{"formula": "AlN(0001), with NH2 on three in four of the top Al atoms and NH3 on the rest, after replacing 1.0 NH2 per nm² by Br", "case": "1.00 nm² cell", "xc": "r²SCAN+rVV10", "remark": "the polar slab has an unscreened field", "number of broken back bonds in the cell": 0.0}